DFT results

Compound	Case	Theory	Remark	Binding energy of the Ti 2p3/2 photoemission line (zero at the Fermi level, calibrated using one measured line) [eV]
bare TiN(100)	surface Ti atom (bonded to H and 5 N; 0.1 Å below the adsorbate-free surface's top heavy atom) beside intact adsorbed SiH(NMe2)3, coverage 0.86 per nm²	PBEsol ΔSCF on r²SCAN+rVV10 geometries	its lab check passed, but had no case like this; its calibration, in a metal, may not carry over	454.74
clean C54 TiSi2(001) surface	surface Ti atom (bonded to 8 Si, and to Cl of the adsorbate; 0.1 Å above the adsorbate-free surface's top heavy atom; one of 3 alike) beside intact adsorbed BCl3, coverage 0.64 per nm²	RPBE ΔSCF on r²SCAN+rVV10 geometries	its lab check passed, but had no case like this; the thin slab distorts; the surface is metastable, as it has a lower form; its calibration, in a metal, may not carry over	454.00